DFT (LDA) predicts that tin-alloyed rutile TiO2 containing 7 Sn in place of Ti per 8 formula units (one quasi-random cell, stress-free, space group Immm, the ideal rutile cell's axes a ≤ b, single domain at 0 K and fixed strain) (remark: the same calculation in r2SCAN+rVV10 missed its lab check; undoped rutile TiO2 comes out much too soft) has an avg. static dielectric constant κ of 16.3, a static dielectric tensor component εaa of 17.5, a zero-frequency dielectric constant for E ∥ b of 17.5 and a static permittivity parallel to the c axis of 13.8.
ωB97M-V//ωB97X-D3(BJ) gives the gas-phase dissociative ionization e⁻ + Te(SiH3)Cl → Te(SiH3) + Cl⁺ + 2 e⁻ (remark: not checked against measurements) a 0 K thermochemical threshold energy of 15.48 eV.
CCSD(T)//ωB97X-D3(BJ) predicts that the gas-phase dissociation CHFI2 → CHFI + I (remark: not checked against measurements) has a bond dissociation energy (BDE) at 0 K of 2.05 eV.
In the lab, Al3Zr (phase not stated) shows a work function of 3.31 eV (1400 K, approximate). RPBE//rev-vdW-DF2 predicts that Al3Zr(101) (I4/mmm, #139) (outer planes as cut: Al/Al/Zr/Al at depths of 0.0/0.5/1.0/1.5 Å, axes: 4.0 × 4.0 × 17.3 Å) (remark: not checked against measurements) has an E_vac − EF of 4.00 eV.
DFT (r2SCAN) gives Mg in place of Cu at the Σ = 5 (310) symmetric tilt grain boundary (tilt axis [001]) in θ-CuAl2 (1 solute atom per 0.91 nm²) (remark: not checked against measurements) a minimum segregation energy over all sites, relative to a substitutional site in bulk CuAl2 (negative if bound) of -0.26 eV.
r²SCAN-D4//rev-vdW-DF2 predicts that solid Hf(C5Me5)(BH4)2Cl (molecular crystal, space group P21/c, 4 formula units per primitive cell, hypothetical packing copied from the Zr analogue) (remark: the same calculation in rev-vdW-DF2 missed its lab check on differences between like compounds) has a magnitude of the static lattice energy (vibrations neglected) of 91.0 kJ/mol, a sublimation enthalpy at 298 K from the static energy with a −2RT correction of 86.0 kJ/mol and a dispersion component (D4) of the static energy of sublimation of 56.3 kJ/mol.
transition-state theory on r²SCAN+rVV10 gives the reaction O-H* + SiH2I2 → O-SiH2I* + HI at a full inhibitor layer of (dimethylamino)trimethylsilane (bound by SiMe3(NMe2) + H* → SiC3H9* + C2H7N; 0.7 per nm²) on methylated amorphous SiO2 with 2.8 Si-CH3/nm² and 1.4 OH/nm² (model of SiOCH) (1.45 nm² supercell, gas pressure 10 Pa) (remark: not checked against measurements; one patch of a glass that a learned potential made; the slab may have a lower form; with estimated vibrations) an Arrhenius parameter Ea for the rate constant from the adsorbed state at 400 °C of 1.29 eV, a base-10 logarithm of the Arrhenius A factor for reaction from the adsorbed precursor state in s⁻¹ at 400 °C of 12.1, a log10 of the rate constant from the adsorbed state in s⁻¹ at 400 °C of 2.4, a lg(k_rev/s⁻¹), T = 400 °C of 4.1 and a log10 of the reaction probability per impingement at T = 400 °C of -11.8.
B2GP-PLYP-D3(BJ)//ωB97X-D3(BJ) gives the gas-phase ion-pair process e⁻ + SiH3(SH) → SiH3⁺ + SH⁻ + e⁻ (remark: not checked against measurements) a 0 K thermochemical threshold energy of 9.49 eV.
transition-state theory on r²SCAN-D4//PBE0-D3(BJ) predicts that the gas-phase reaction Te(iPr)2 + NH3 → Te(iPr)(NH2) + C3H8 (remark: not checked against measurements; the barrier from the reactants' complex may be much higher) has a log10 of the reaction frequency per molecule (s⁻¹) in 100 Pa of co-reactant at 200 °C of -22.1, a log10 of the reaction frequency per molecule (s⁻¹) in 100 Pa of co-reactant at 300 °C of -17.7 and a log10 of the reaction frequency per molecule (s⁻¹) in 100 Pa of co-reactant at 400 °C of -14.7.
r²SCAN+rVV10 predicts that a free-standing (010) film of 7 cation layers cut from brookite (Pbca) TiO2 (indexed on a 9.2 × 5.4 × 5.1 Å cell, bare) (remark: not checked against measurements) has a separation of cation layers 1 and 2 (layer 1 outermost, mean of the two faces) of 2.692 angstrom, a separation of cation layers 2 and 3 (layer 1 outermost, mean of the two faces) of 2.721 angstrom and a separation of cation layers 3 and 4 (layer 1 outermost, mean of the two faces) of 2.720 angstrom.
PBE0-D3(BJ) predicts that the gas-phase reaction Y(OEt)3 + H2O → Y(OH)(OEt)2 + EtOH has an absolute value of the TS imaginary frequency of 821 cm^-1, an O-H distance of the breaking bond at the TS of 1.201 angstrom, an Y-O distance of the breaking bond at the TS of 2.232 angstrom, a d(O-H) of the forming bond in the transition state of 1.228 angstrom and a d(Y-O) of the forming bond in the transition state of 2.272 angstrom.
optB88-vdW//rev-vdW-DF2 gives the elementary step AlHCl2* + * → AlHCl* + Cl* on RuAl(100) with Al termination (remark: the same calculation in rev-vdW-DF2 missed its lab check) an intrinsic activation energy of the surface step, from the adsorbed reactant of 0.56 eV and an energy of the activated complex relative to the reactant in the gas phase of -1.97 eV.